{"compound": "Ga3NPSb", "space_group": "Cm", "method": "DFT-r2SCAN", "volume [Å³ per atom]": 19.1}